How well do first-principles methods describe Bi4Ti3O12 (Pc)?

### Polarization
| source | value | notes |
|---|---|---|
| r²SCAN | 62.4 μC/cm² | calculated |
| experiment | 50 μC/cm² | spontaneous polarisation, ferroelectric monoclinic B1a1 |